Simulation summary

- Cs2Se in No. 43, (010) surface, t_film = 4.8 Å: hybrid DFT (HSE06) calculated min. direct gap 2.520 eV
- Ag2SnTe3 in No. 43, (010) surface, t_film = 20.3 Å: hybrid DFT (HSE06) calculated min. direct gap 0.732 eV